Calculated properties

When an O vacancy near the interface of SiO2 on the polar faces of Al0.25Ga0.75N (2.6 Å into the amorphous SiO2 from interface 1, the metal face, (0001), of Al0.25Ga0.75N against SiO2, at a site bonded to 2 Si) is calculated with DFT (r2SCAN) (remark: one site in one model; the same calculation in HSE06 missed its lab check), the +2/0 trap level above the Al$_{0.25}$Ga$_{0.75}$N valence band edge is 0.81 eV.
We ran DFT (r2SCAN) on a Ga vacancy near the interface of Si3N4 on the polar faces of Al0.25Ga0.75N (3.9 Å into the Al0.25Ga0.75N from interface 2, the N face, (000-1), of Al0.25Ga0.75N against Si3N4, at a site bonded to 4 N) (remark: one site in one model; a metastable level in HSE06; the defect moves or rebonds away from this site; the same calculation in HSE06 missed its lab check) and found that its +3/+2 trap level above the Al$_{0.25}$Ga$_{0.75}$N valence band edge is 0.60 eV.